Computed values

[HSE06-D3(BJ)//r2SCAN+rVV10] fluorinated monoclinic ZrO2(-111), with 18.0 F per nm², reaction Zr(acac)* + 3 F* → Zr vacancy + ZrF3(acac)(g) at a top Zr atom (originally bonded to 6 F; already out on the surface, 6.4 Å from its lattice site), in a rebuilt form of the surface, 1.33 nm² cell (remark: not checked against measurements; includes a rearrangement of the surface; the surface has many rebuilt forms, and lower ones may exist; the surface is metastable, as it has a lower form): desorption energy of the etch product = 3.25 eV
[ωB97M-V//r2SCAN+rVV10] GaF3(01-12), fivefold site, reaction GaH2* + F* → Ga vacancy + GaH2F(g) at a top Ga atom (originally bonded to 5 F), surface unit cell of 2.01 nm² (remark: not checked against measurements; a state may be metastable): desorption energy of the etch product = 2.81 eV